Calculated properties

HSE06 on r²SCAN geometries run on amorphous InGaZnO4, O atom (bonded to 3 In and 2 Ga at 1.92 to 2.54 Å), defect-free, quenched sample 2 (remark: such values missed their lab check; a learned potential made the glass; the sign means little, as η is near 1) finished: nuclear quadrupole coupling constant C_Q of ¹⁷O = 2.48 MHz